First-principles data

When SrY2Si3O10 (space group P-1) is calculated with r2SCAN, the me* is 0.52 m_e.
We ran r2SCAN on OSr (space group #194) and found that its me* is 0.75 m_e. Experimentally, OSr (Fm-3m) has an electron mass of 0.77 m_e (polaron, Hall mobility).
We ran r2SCAN on O4PdY2 (space group #61) and found that its me* is 2.00 m_e.
When AsKO4Sr (space group #19) is calculated with r2SCAN, the me* is 0.47 m_e.
We ran r²SCAN+U on LiCaWF8 (space group I-4) and found that its me* is 5.90 m_e.
We ran r²SCAN+rVV10 on Li2SiTe4Zn (space group #82) and found that its me* is 0.77 m_e.
We ran r²SCAN+U on CuCrF6 (space group R-3) and found that its me* is 9.30 m_e.
We ran r²SCAN+U on Er2Mn2O7 pyrochlore and found that its me* is 1.00 m_e.